DFT results

## InGaZnO4 (amorphous), Ga atom (with a share of the trapped electrons; neighbours O at 1.89 and 1.95 Å; H at 1.62 Å; nearest metal In at 2.61 Å; 1.59 Å from the defect) at an O vacancy holding one H (charge -1; as H on metal; the missing O was bonded to 1 In, 1 Ga and 1 Zn; nearest metals In at 1.5 Å, Ga at 1.6 Å, Ga at 2.6 Å, Ga at 3.5 Å and Ga at 3.6 Å)
DFT-r2SCAN results
remark: a learned potential made the glass; the structure isn't a minimum in HSE06; metals trap two of the electrons, and in HSE06 such forms are almost never as stable as charge +1
change in atomic-sphere s occupancy Δns (same atom, with the defect minus without): 0.14

## a-SiO2 with a surface OH coverage of 4.1 per nm², reaction O-H* + Hf(OtBu)4 → O-Hf(OtBu)3* + tBuOH (Hf(OtBu)4 = tetrakis(tert-butoxo)hafnium) at a full inhibitor layer of (dimethylamino)trimethylsilane (bound by SiMe3(NMe2) + H* → SiC3H9* + C2H7N; 2.8 per nm²), 1.45 nm² periodic slab, gas held at 10 Pa
transition-state theory on optB88-vdW//r2SCAN+rVV10 results
remark: not checked against measurements; from a constrained structure, not a true saddle; one patch of a glass that a learned potential made; the slab has a lower form; with estimated vibrations
log10(net TOF / s⁻¹) at 150 °C, without competing reactions: -21.6
log10(net TOF / s⁻¹) at 250 °C, without competing reactions: -19.1
log10(net TOF / s⁻¹) at 350 °C, without competing reactions: -17.3